{"compound": "CsCN3", "space_group": "P-1, #2", "method": "hybrid DFT (HSE06)", "net spin moment [Bohr magnetons per atom]": 0.0}
{"compound": "KRuH3", "space_group": "P63/mmc", "method": "DFT (r2SCAN)", "net spin moment [Bohr magnetons per atom]": 0.0}
{"compound": "Mg2PtGa", "space_group": "F-43m, #216", "method": "DFT (r2SCAN)", "net spin moment [Bohr magnetons per atom]": 0.0}
{"compound": "Sc3SiTe2", "space_group": "P-3m1, #164", "method": "DFT (r2SCAN)", "net spin moment [Bohr magnetons per atom]": 0.0}